When LaC6N9 (space group Cmcm) is calculated with r2SCAN, the static ε_r is 6.
We ran r2SCAN and r2SCAN+rVV10 on NH4Al(CO3)(OH)2 (space group Pnma) and found that its static ε_r is 6.